Calculated properties

crystal	space group	case	theory	remark	result
Ga-II	I-43d, No. 220	+3% axial strain along [110] at fixed cross-section	DFT-PBE	doubtful	E(ε) − E(0) 3.651 meV/atom
ordered Ta<sub>0.5</sub>Nb<sub>0.5</sub>P	Imm2, No. 44	-0.5% (010) biaxial strain	DFT-PBEsol	-	E(ε) − E(0) 0.853 meV/atom; mean in-plane normal stress in the tension-positive convention -1.743 GPa